DFT results

* H* on Ru(0001) with 7.9 pre-adsorbed Cl* per nm², surface cell area 1.02 nm²: rev-vdW-DF2 closest H(ads)–Ru(surf) contact 1.83 Å